HgBi2 in P-3m1 / DFT (PBEsol) / magnetic moment 0.00 Bohr magnetons per atom
Zn2Pt3O8 in C2/m / r2SCAN+U / magnetic moment 0.00 Bohr magnetons per atom
tetragonal W5Si3 / r2SCAN meta-GGA / magnetic moment 0.00 Bohr magnetons per atom
CaCd2Se3 in Imm2 / r2SCAN+rVV10 / magnetic moment 0.00 Bohr magnetons per atom
Zr3Al2O in P4132 / r2SCAN meta-GGA / magnetic moment 0.00 Bohr magnetons per atom
Sc3BO6 in Cmc21 / r2SCAN+rVV10 / magnetic moment 0.00 Bohr magnetons per atom
Na2AgSb in Cmcm / r2SCAN meta-GGA / magnetic moment 0.00 Bohr magnetons per atom
Mg4Pd5PtP6 in Immm / r2SCAN meta-GGA / magnetic moment 0.00 Bohr magnetons per atom
La2Pd5Ga3 in Ibam / r2SCAN meta-GGA / magnetic moment 0.00 Bohr magnetons per atom
Li2EuSiSe4 in I-42m / r2SCAN meta-GGA / magnetic moment 0.00 Bohr magnetons per atom
AlTi7N8 in Fm-3m / r2SCAN meta-GGA / magnetic moment 0.00 Bohr magnetons per atom
V7W in R-3m / r2SCAN meta-GGA (remark: the magnetic order is undecided) / magnetic moment 0.00 Bohr magnetons per atom
CsRb2Au7 in Amm2 / r2SCAN meta-GGA / magnetic moment 0.00 Bohr magnetons per atom
AgS2 in Pa-3 / r2SCAN meta-GGA / magnetic moment 0.00 Bohr magnetons per atom
Li12RhZn6 in R-3 / r2SCAN+rVV10 / magnetic moment 0.00 Bohr magnetons per atom
ThSbTe in P4/nmm / r2SCAN+rVV10 / magnetic moment 0.00 Bohr magnetons per atom
LiBeAs in F-43m / r2SCANh / magnetic moment 0.00 Bohr magnetons per atom
Ni2PdSe2 in I4/mmm / r2SCAN meta-GGA (remark: the magnetic order is undecided) / magnetic moment 0.00 Bohr magnetons per atom
LiGaGe2Se6 in Cc / HSEsol / magnetic moment 0.00 Bohr magnetons per atom
SrCa2O3 in P-3m1 / r2SCAN meta-GGA / magnetic moment 0.00 Bohr magnetons per atom
wurtzite-stannite Cu2ZnSiS4 / r2SCANh / magnetic moment 0.00 Bohr magnetons per atom
BaSrSmSbO6 in F-43m / r2SCAN meta-GGA (remark: 4f moments left out) / magnetic moment 0.00 Bohr magnetons per atom
BaSnF6 in R-3 / r2SCAN+rVV10 / magnetic moment 0.00 Bohr magnetons per atom
AgNb2Se4 in P3m1 / r2SCAN+rVV10 / magnetic moment 0.00 Bohr magnetons per atom
AgHg2GaSe4 in Cm / r2SCAN+rVV10 / magnetic moment 0.00 Bohr magnetons per atom
Gd4Ga2O9 in P21/c / HSE06 hybrid DFT (remark: the magnetic order is undecided) / magnetic moment 0.00 Bohr magnetons per atom
Lu4Ni2C5 in Pmm2 / r2SCAN meta-GGA / magnetic moment 0.00 Bohr magnetons per atom
Ca2Ir2O7 in Fd-3m / r2SCAN meta-GGA / magnetic moment 0.08 Bohr magnetons per atom
Cd3Ti2O7 in Cmc21 / r2SCAN meta-GGA / magnetic moment 0.00 Bohr magnetons per atom
CaMg2Sb2 in P-3m1 / HSE06 hybrid DFT / magnetic moment 0.00 Bohr magnetons per atom
Ti4Fe in I4/m / r2SCAN+rVV10 / magnetic moment 0.13 Bohr magnetons per atom
Er2Mn2C3 in C2/m / r2SCAN meta-GGA (remark: 4f moments left out) / magnetic moment 0.00 Bohr magnetons per atom